First-principles data

Formula & Symmetry & Case & Functional & out-of-plane strain normal to (0001) [%] \\
\hline
YSc & P-6m2 & -1.2% biaxial strain in the (0001) plane & GGA-PBEsol & 0.710 \\
YSc2InN4 & R3m & -3.6% biaxial strain in the (0001) plane & GGA-PBEsol & 1.971 \\
Au2CuSn3 & P63/mmc & -2.25% biaxial strain in the (0001) plane & r²SCAN & 1.813 \\
Co$_2$Fe$_3$Mn & P-3m1 & (0001) biaxial strain, ε = +1% & GGA-PBEsol & -0.619 \\
BrIPb & P3m1 & (0001) biaxial strain, ε = -0.8% & rev-vdW-DF2 & 0.868 \\
GaInSe$_2$ & R3m & (0001) biaxial strain, ε = -1% & PBE+D3(BJ) & 0.668 \\
S$_4$SnTi & P-3m1 & (0001) biaxial strain, ε = -2.4% & PBE+D3(BJ) & 1.456 \\
Al$_3$C$_5$Hf$_3$ & P6$_3$/mmc & (0001) biaxial strain, ε = +1% & GGA-PBEsol & -0.508 \\
As$_2$Ni$_6$P & P-6 & (0001) biaxial strain, ε = +2.25% & GGA-PBEsol & -3.211 \\
Ga$_2$Ge$_2$Te$_5$ & P-3m1 & (0001) biaxial strain, ε = +1.5% & rev-vdW-DF2 & -1.889 \\
HgZn2SeTe2 & P3m1 & -2.4% biaxial strain in the (0001) plane & GGA-PBEsol & 1.782 \\
O$_2$Si & P6$_2$22 & (0001) biaxial strain, ε = -1.5% & GGA-PBEsol & 1.768 \\
Al$_2$F$_9$Fe & P-3m1 & (0001) biaxial strain, ε = -1% & GGA-PBE & 1.074 \\
AlAs$_4$Ga$_4$P & R3m & (0001) biaxial strain, ε = -2% & GGA-PBEsol & 0.980 \\
AlGa$_2$Sb$_3$ & P3m1 & (0001) biaxial strain, ε = +0.8% & GGA-PBE & -0.212 \\
S$_2$Se$_2$TaW & P3m1 & (0001) biaxial strain, ε = -1.6% & PBE+D3(BJ) & 0.441 \\